DFT results

a slab model of the monoclinic Hf0.5Zr0.5O2 (-111) surface (P21/c, free-standing, 6 cation layers) (Hf and Zr in alternate planes, with 2 H2O taken up on each face, doped with 2 Y for Hf and 1 O vacancy per 44 Å² cell, dopants in the outermost cation layer at the face with the higher vacuum level before doping) was studied in r²SCAN+rVV10 (remark: not checked against measurements), where its dopant solution energy (bixbyite Y2O3 consumed, monoclinic HfO2 formed) equals -0.188 eV per Y.